Calculated properties

formula  symmetry  method  K_0 [GPa]
BaCuSO  Pmmm  SevenNet-0 (machine-learned potential)  67